Computed values

- ScNi4Al [P-6m2]: DFT (r2SCAN) volume 13 Å³ per atom